DFT results

With LDA, we obtain for perovskite SrTiO3 with 1 Ba for Sr in 4 formula units ((111) film at 0% biaxial strain, space group Pm, pseudocubic axes a ≤ b ≤ c) (remark: not checked against measurements; for one orientation of the dopants; its symmetry isn't settled; omits the quantum motion that keeps real SrTiO3 non-polar; includes local shifts around the defects) an avg. Ti polar shift ∥ a of 0.027 Å, an average polar displacement of Ti along b of 0.039 Å and a c component of the average Ti polar displacement of 0.039 Å.
Calculations on the etch step *CoI + *I → CoI2(g) (the Co is an adatom, and takes I from the terrace) on Co(0001) with 1.2 I per nm² on its terrace (0.84 nm² cell) with rev-vdW-DF2//r2SCAN+rVV10 (remark: not checked against measurements) yield an E_act of 0.08 eV and a reverse activation barrier relative to the adsorbed products of 0.04 eV.
With rev-vdW-DF2, we obtain for AlMe3 adsorbed on θ-TaN(0001), with a full layer of NH in the places of the next N (associative (non-dissociative) adsorption at 1.12 nm⁻²) (remark: not checked against measurements; an idealized termination) an E_ads (vs. ½ Al2Me6) of -0.23 eV.
Calculations on bond cleavage in Mo(NH3)F* yielding Mo(NH3)* and F* on the Mo/N-terminated (001) facet of β-phase Mo2N with harmonic transition-state theory on optB88-vdW//rev-vdW-DF2 (remark: the same calculation in rev-vdW-DF2 missed its lab check on barriers; a lower minimum than the products' lies just after the saddle) yield a log10 k_b (s⁻¹ per site, unit coverages) at 300 °C of 9.0.
With r2SCAN ΔSCF, we obtain for a Zn atom (neighbours O at 1.86, 1.87 and 1.92 Å; nearest metal Zn at 3.08 Å; 2.21 Å from the defect) at an O vacancy (charge +2; the missing O was bonded to 1 In, 1 Ga and 1 Zn; nearest metals In at 2.1 Å, Zn at 2.2 Å, Ga at 2.4 Å, Zn at 2.9 Å and Zn at 3.0 Å) in amorphous InGaZnO4 (remark: not checked against measurements; a learned potential made the glass; without the cell's charged background, about 0.2 eV higher per unit of positive charge) a ΔBE(Zn 2p) relative to the Zn mean in the defect-free film of 0.53 eV.
With LAK on r2SCAN geometries, we obtain for an O atom (bonded to 4 In; 2.55 Å from the defect) at an O vacancy holding one H (charge +1; as H on metal; the missing O was bonded to 1 In and 2 Zn; nearest metals Zn at 1.9 Å, In at 2.0 Å, Zn at 2.0 Å, In at 3.2 Å and Zn at 3.3 Å) in amorphous In-Zn mixed oxide with a molar In-to-Zn ratio of 1:2 (remark: such values missed their lab check; a learned potential made the glass) a ¹⁷O quadrupolar coupling constant C_Q of 3.44 MHz.
With rev-vdW-DF2, we obtain for *CHCCCH → *CHCCC + *H over Ru(10-15) a C–H distance in the transition state, breaking bond of 1.56 Å, a modulus of the imaginary harmonic frequency of the transition structure on a rigid slab of 833 cm^-1, a total net Bader charge of the adsorbed species in the TS geometry of -1.06 e and a ZPE(TS) − ZPE(reactant state) of -0.15 eV.
With r2SCAN with HSE06 band edges, we obtain for Mg on Ta's site in B-Ta2O5 (space group C2/c) (remark: the host's gap is unsure; the carriers probably lie mostly on the host's atoms) a (0/+) thermodynamic transition level above the valence band edge of 1.27 eV and a donor ionization energy (0/+) of 3.47 eV.
With transition-state theory on rev-vdW-DF2//r2SCAN+rVV10, we obtain for the reaction O-H* + Ru(EtCp)2 → O-Ru(EtCp)* + EtCpH (Ru(EtCp)2 = bis(ethylcyclopentadienyl)ruthenium) at a full inhibitor layer of (dimethylamino)trimethylsilane (bound by SiMe3(NMe2) + H* → SiC3H9* + C2H7N; 2.7 per nm²) on amorphous WO3, OH coverage 4.1 nm⁻² (native WOx model) (1.46 nm² supercell, gas pressure 10 Pa) (remark: not checked against measurements; a higher saddle may lie on the way; an unconfirmed saddle; one patch of a glass that a learned potential made; with estimated vibrations) an Arrhenius activation energy for reaction from the adsorbed state (250 °C) of 3.61 eV, a log10 of the first-order rate constant for reaction of the adsorbed species, in s⁻¹, at 250 °C of -21.6, a log10(k_−1/s⁻¹) for the reverse step at 250 °C of 10.4 and a log10 of the reaction probability at 250 °C of -35.1.
With B2GP-PLYP-D3(BJ)//ωB97X-D3(BJ), we obtain for the gas-phase dissociative electron attachment e⁻ + GeMe2I → GeMeI⁻ + CH3 (remark: not checked against measurements) a 0 K thermochemical limit for the reaction of 0.49 eV.
With optB88-vdW//r2SCAN+rVV10, we obtain for the reaction O-H* + Hf(NO3)4 → O-Hf(NO3)3* + HNO3 on amorphous HfO2 surface with an OH density of 6.7 nm⁻² (supercell area of 1.19 nm²) (remark: not checked against measurements; one patch of a glass that a learned potential made) an energy change of reaction from isolated reactants to adsorbed products of -1.71 eV, an overall energy change of reaction from isolated reactants to isolated products of -1.32 eV and an energy required to desorb the gaseous product of 0.39 eV.
Calculations on the aqueous cleavage of the In-O bond of [In(OH)3-OSi(OH)3]⁻ (a cluster model of a silicate of In) by H2O2 (keeping its O-O bond) (3 further explicit waters, etchant at 1 mol/L, an alternative to the lowest path found, a path on which the metal first binds the new group) with ωB97M-V/C-PCM//B3LYP-D4 (remark: this method missed its lab check; the metal has fewer neighbors than in many solids, so may react far more easily than its film; the metal may hold too few waters; ωB97M-V's barriers on metals are below measured ones; forms with a further bridge, which can be much lower, were left out) yield a ΔG‡ at 25 °C (maximum rise in G from the reactants or any prior minimum) of 45.7 kJ/mol.